Calculated properties

CsGaH2 [Pnma]
functional: DFT-r2SCAN
enthalpy of formation: -0.33 eV per atom